Simulation summary

BeZnGe<sub>2</sub>As<sub>4</sub> (Pc, no. 7) | r2SCAN meta-GGA | crystallographic density D<sub>x</sub> 5.09 g/cm3 | decomposition energy (negative if stable) 19 meV atom⁻¹ | cohesive energy per atom 3.27 eV per atom
RbLiO (Pnma, no. 62) | r2SCAN meta-GGA | crystallographic density D<sub>x</sub> 3.56 g/cm3 | decomposition energy (negative if stable) 0 meV atom⁻¹ | cohesive energy per atom 3.24 eV per atom
La<sub>2</sub>BeB<sub>7</sub> (Pmc2<sub>1</sub>, no. 26) | r2SCAN meta-GGA | crystallographic density D<sub>x</sub> 5.03 g/cm3 | decomposition energy (negative if stable) 39 meV atom⁻¹ | cohesive energy per atom 6.02 eV per atom | D(E<sub>F</sub>) 0.21 per eV per atom
Ba<sub>2</sub>SrB<sub>6</sub>S<sub>12</sub> (R-3, no. 148) | r2SCAN meta-GGA | crystallographic density D<sub>x</sub> 2.72 g/cm3 | cohesive energy per atom 4.87 eV per atom
NiTa<sub>3</sub>S<sub>6</sub> (P6<sub>3</sub>22, no. 182) | r2SCAN meta-GGA | crystallographic density D<sub>x</sub> 7.61 g/cm3 | decomposition energy (negative if stable) -10 meV atom⁻¹ | cohesive energy per atom 5.78 eV per atom | D(E<sub>F</sub>) 0.25 per eV per atom
Ba<sub>40</sub>MoCBi<sub>15</sub>O<sub>15</sub> (Cm, no. 8) | r²SCAN+rVV10 | crystallographic density D<sub>x</sub> 6.05 g/cm3 | decomposition energy (negative if stable) 133 meV atom⁻¹ | cohesive energy per atom 4.27 eV per atom | D(E<sub>F</sub>) 0.00 per eV per atom
cinnabar-type HgTe | optB86b-vdW | crystallographic density D<sub>x</sub> 8.78 g/cm3 | decomposition energy (negative if stable) -75 meV atom⁻¹; vs measured: HgTe (coloradoite, F-43m): density 8.07 g/cm³ (natural mineral)
Ge<sub>15</sub>As<sub>8</sub>Te<sub>4</sub> (Pm-3n, no. 223) | r²SCAN+rVV10 | crystallographic density D<sub>x</sub> 6.11 g/cm3 | decomposition energy (negative if stable) 78 meV atom⁻¹ | cohesive energy per atom 3.51 eV per atom
Ti<sub>4</sub>C<sub>3</sub>Bi (P6<sub>3</sub>/mmc, no. 194) | r2SCAN meta-GGA | crystallographic density D<sub>x</sub> 7.02 g/cm3 | decomposition energy (negative if stable) 62 meV atom⁻¹ | cohesive energy per atom 6.27 eV per atom | D(E<sub>F</sub>) 0.43 per eV per atom
orthorhombic MgSiN<sub>2</sub> (Pna2<sub>1</sub>, no. 33) | DFT-LDA | crystallographic density D<sub>x</sub> 3.21 g/cm3 | decomposition energy (negative if stable) -212 meV atom⁻¹; vs measured: density 3140 kg/m³, or 3.14 g/cm³ (ceramic, 300 K)
HfNiSb (P6<sub>3</sub>/mmc, no. 194), spin-unpolarized | r2SCAN meta-GGA | crystallographic density D<sub>x</sub> 10.97 g/cm3 | cohesive energy per atom 5.09 eV per atom | D(E<sub>F</sub>) 0.202 per eV per atom
KHg<sub>4</sub>Ga<sub>5</sub>S<sub>12</sub> (P1, no. 1) | r2SCAN meta-GGA | crystallographic density D<sub>x</sub> 5.01 g/cm3 | decomposition energy (negative if stable) 13 meV atom⁻¹ | cohesive energy per atom 3.07 eV per atom
PtZn<sub>3</sub> (P6<sub>3</sub>/mmc, no. 194) | r2SCAN meta-GGA | crystallographic density D<sub>x</sub> 11.61 g/cm3 | decomposition energy (negative if stable) 38 meV atom⁻¹ | cohesive energy per atom 2.93 eV per atom | D(E<sub>F</sub>) 0.30 per eV per atom
Ti<sub>7</sub>N<sub>8</sub> (P-3m1, no. 164) | r2SCAN meta-GGA | crystallographic density D<sub>x</sub> 5.17 g/cm3 | cohesive energy per atom 6.42 eV per atom | D(E<sub>F</sub>) 0.37 per eV per atom
Tl<sub>2</sub>TeO<sub>3</sub> (P2<sub>1</sub>/c, no. 14) | r2SCAN meta-GGA | crystallographic density D<sub>x</sub> 7.82 g/cm3 | cohesive energy per atom 3.46 eV per atom
Co<sub>2</sub>N (Pnnm, no. 58) | r2SCAN meta-GGA | crystallographic density D<sub>x</sub> 7.97 g/cm3 | decomposition energy (negative if stable) 197 meV atom⁻¹ | cohesive energy per atom 4.56 eV per atom | D(E<sub>F</sub>) 0.30 per eV per atom; vs measured: density 7.66 g/cm³ (X-ray density)
Fe<sub>5</sub>Al<sub>4</sub>Si (P4/mmm, no. 123) | r2SCAN meta-GGA | crystallographic density D<sub>x</sub> 5.72 g/cm3 | decomposition energy (negative if stable) 29 meV atom⁻¹ | cohesive energy per atom 4.47 eV per atom | D(E<sub>F</sub>) 0.39 per eV per atom
LaCu6Ti8O24 (Pmmm) | r2SCAN meta-GGA | crystallographic density D<sub>x</sub> 5.30 g/cm3 | cohesive energy per atom 5.93 eV per atom
LaTa<sub>3</sub>O<sub>9</sub> (P2<sub>1</sub>/m, no. 11) | r2SCAN meta-GGA | crystallographic density D<sub>x</sub> 8.01 g/cm3 | cohesive energy per atom 7.42 eV per atom
chalcopyrite MgGeSb<sub>2</sub> | r²SCAN+rVV10 | crystallographic density D<sub>x</sub> 4.55 g/cm3 | decomposition energy (negative if stable) 94 meV atom⁻¹ | cohesive energy per atom 2.98 eV per atom
tetragonal CsTa14Nb4W16S4 (P4/mmm) | r2SCAN meta-GGA | crystallographic density D<sub>x</sub> 14.41 g/cm3 | decomposition energy (negative if stable) 34 meV atom⁻¹ | D(E<sub>F</sub>) 0.45 per eV per atom
LaWN<sub>3</sub> (P-1, no. 2), spin-unpolarized | r2SCAN meta-GGA | crystallographic density D<sub>x</sub> 6.88 g/cm3
PrB<sub>2</sub>C<sub>2</sub> (P4/mbm, no. 127) | r2SCAN meta-GGA | crystallographic density D<sub>x</sub> 5.47 g/cm3 | decomposition energy (negative if stable) -99 meV atom⁻¹ | D(E<sub>F</sub>) 0.19 per eV per atom
beta-FeB (Pnma, no. 62) | r2SCAN meta-GGA | crystallographic density D<sub>x</sub> 6.81 g/cm3 | decomposition energy (negative if stable) 19 meV atom⁻¹ | cohesive energy per atom 5.66 eV per atom | D(E<sub>F</sub>) 0.42 per eV per atom; vs measured: density 6.75 g/cm³
BiReO<sub>4</sub> (C2/c, no. 15) | r2SCAN meta-GGA | crystallographic density D<sub>x</sub> 9.56 g/cm3 | decomposition energy (negative if stable) 53 meV atom⁻¹ | D(E<sub>F</sub>) 0.34 per eV per atom
(H<sub>3</sub>O)PbFe<sub>5</sub>(HSO<sub>4</sub>)<sub>6</sub>(SO<sub>4</sub>)<sub>6</sub> (P1, no. 1) | r²SCAN+U+rVV10 | crystallographic density D<sub>x</sub> 2.95 g/cm3
Y<sub>3</sub>O<sub>4</sub> (R-3m, no. 166) | r2SCAN meta-GGA | crystallographic density D<sub>x</sub> 5.69 g/cm3 | decomposition energy (negative if stable) 186 meV atom⁻¹ | cohesive energy per atom 6.89 eV per atom | D(E<sub>F</sub>) 0.25 per eV per atom
HfPt<sub>5</sub>Be (P4/mmm, no. 123) | r2SCAN meta-GGA | crystallographic density D<sub>x</sub> 18.36 g/cm3 | cohesive energy per atom 6.39 eV per atom | D(E<sub>F</sub>) 0.517 per eV per atom
hexagonal HoGaO<sub>3</sub> (P6<sub>3</sub>cm, no. 185) | r²SCANh | crystallographic density D<sub>x</sub> 7.80 g/cm3 | decomposition energy (negative if stable) 32 meV atom⁻¹
Ta<sub>7</sub>Se<sub>2</sub>S (C2/m, no. 12) | r²SCAN+rVV10 | crystallographic density D<sub>x</sub> 13.51 g/cm3 | cohesive energy per atom 7.19 eV per atom | D(E<sub>F</sub>) 0.399 per eV per atom
Ca16Bi12Sc15TaS20 (R3m) | r²SCAN+rVV10 | crystallographic density D<sub>x</sub> 5.15 g/cm3 | decomposition energy (negative if stable) 81 meV atom⁻¹ | cohesive energy per atom 4.83 eV per atom | D(E<sub>F</sub>) 0.17 per eV per atom
AgSbO<sub>3</sub> (Fd-3m, no. 227) | r2SCAN meta-GGA | crystallographic density D<sub>x</sub> 6.81 g/cm3 | decomposition energy (negative if stable) -55 meV atom⁻¹